Calculated properties

Formula, Symmetry, Case, experiment, Method, Remark, Result
K2MgGeS4, C2, "(100) surface, 7.1 Å film", -, WC, doubtful: it includes the strain energy of another functional's geometry, surface energy 0.13 J/m2
Ti2RuCoSi2, Pmn2_1, -, -, DFT (PBEsol), -, formation energy -0.85 eV/atom
TiSiO4, P63mc, -, -, SevenNet-l3i5+D3(BJ) (machine-learned potential), doubtful: the cell and its end members may not have kept one structure, energy of mixing from SiO2 and TiO2 in the P63/mmc structure 0.762 meV/atom
1T-niobium diselenide, P-3m1, "substitutional vanadium on the Nb site, 1 out of 9", -, r²SCAN+D3(BJ), -, density of states within about 0.4 eV of the Fermi level 0.436 states/eV per atom; spin polarisation near the Fermi level -0.30 %; largest spin moment on one atom 1.908 μB
Sr2GdO4, Pbam, "(100) facet, 15.3-Å-thick slab", -, hybrid DFT (HSE06), -, magnetic moment 0.86 μB/atom
Ba3SrNb2O9, P-3m1, "Lu_Ba (12-fold site), 1 out of 9", -, DFT (r2SCAN), -, net spin moment of the cell 1 μB; largest spin moment on one atom 0.083 μB
LaAl3Si, I4mm, "neutral V_Al (4-fold site), relative to the pure elements, supercell of 25 atoms", -, MACE-MPA-0 (machine-learned potential), -, formation energy 0.45 eV
CaYPd5Ge2, P4/mmm, "neutral Y-on-Ca antisite, 36-atom cell", -, DFT (r2SCAN), -, mean outward shift of the defect site's first shell of neighbours -0.020 Å; largest shift of a host atom 0.025 Å
BaCaZn, C2/m, -, -, HSEsol, -, computed band gap 0.00 eV
CaPtCuGa2, I-4m2, -, -, PET-OMAD-S (machine-learned potential), -, shear modulus (Hill average) 18.65 GPa; Young's modulus (Hill average) 51.99 GPa; elastic constant C11 103.1 GPa; elastic constant C12 52.37 GPa; elastic constant C13 84.83 GPa; elastic constant C33 132.0 GPa
B1 indium nitride, -, "Nb_In, 1 out of 16", undoped InN (phase not stated): band gap 0.7 eV (typical value), DFT (r2SCAN), -, computed widest gap near the Fermi level 0.499 eV; computed gap between filled and empty levels 0.000 eV
ordered InAs0.75Sb0.25, P-4m2, "neutral V_Sb, relative to the pure elements, supercell of 32 atoms", -, DFT (LDA), doubtful: it includes the strain energy of another functional's geometry, formation energy 2.48 eV
In2TeSe, P-3m1, "sheet, 1 layer", -, GW (G₀W₀@r²SCAN), -, computed band gap 2.59 eV
SrNiGe3, I4mm, "Co_Ni, 1 out of 5", -, hybrid DFT (HSE06), -, substitution energy 0.94 eV
VPt2Pd6, Fmmm, "(100) facet, 5.8-Å-thick slab", -, hybrid DFT (HSE06), -, work function 4.87 eV
copper aluminate, I4_1/amd, "Cd_Cu, 1 out of 4", -, DFT (PBEsol), -, lattice constant a 5.787 Å; lattice constant c 8.106 Å; mean distance from the doped site to its 4 nearest neighbours 2.076 Å; change in volume per atom 2.963 %
Co2Al5, R-3m, "(11-20) surface, 5.5 Å film", -, PBEsol+DMFT, -, largest lasting moment of a d shell in the paramagnet 0.811 μB; largest instantaneous moment of a d shell 1.509 μB; mass enhancement of the quasiparticles 2.063
Ba2PtCuZn6, R-3m, -, -, DFT (PBEsol), -, elastic constant C33 79.24 GPa; elastic constant C44 27.60 GPa; Poisson's ratio (Hill average) 0.371; longitudinal speed of sound in a polycrystal 3.490 km/s; transverse speed of sound in a polycrystal 1.579 km/s; elastic Debye temperature 191.4 K
LaRu4Cu3O12, Im-3, -, -, DFT (r2SCAN), -, density of states within about 0.4 eV of the Fermi level 0.743 states/eV per atom
SrOs2O6, P-31m, "(10-11) facet, 10.2-Å-thick slab", -, HISS+SOC, -, computed smallest direct gap 0.326 eV
rhombohedral arsenic telluride, -, "Pb_As, 1 out of 14", -, r²SCAN+D3(BJ), -, lattice constant a 4.072 Å; lattice constant c 30.09 Å; mean distance from the doped site to its 6 nearest neighbours 3.136 Å; change in volume per atom 2.397 %
melilite-type Ba2FeGe2O7, -, -, -, HISS, -, computed gap between filled and empty levels 3.581 eV; largest spin moment on one atom 3.509 μB
half-Heusler TiPtGe, F-43m, "Cr_Ti, Cr doping level: 12.5%", -, hybrid DFT (HSE06), -, computed widest gap near the Fermi level 0.723 eV; computed gap between filled and empty levels 0.723 eV; net spin moment of the cell 2 μB; largest spin moment on one atom 3.234 μB
BaPdP, P6_3/mmc, "(11-20) facet, 10.4-Å-thick slab", -, r²SCAN+SOC, -, surface energy 0.88 J/m2